rev-vdW-DF2 predicts that gaseous W(C11H11)(allyl)(CO)2 (C11H11 has SMILES Cc1ccc(C)[c-]2cccc12) (from the crystal with space group P21/c, 4 formula units per primitive cell, hypothetical packing copied from the Mo analogue) has a permanent dipole moment of 5.66 D and a d$_{avg}$(W–C) of 2.265 Å.